Crystal  Symmetry  System  Theory  ⟨dNN⟩ [Å]  Slab thickness d between the centres of the outermost atoms [Å]  Separation of the closest pair of atoms [Å]
W  Im-3m  (110) surface, 8.9 Å film  PBEsol  2.673  6.557  2.673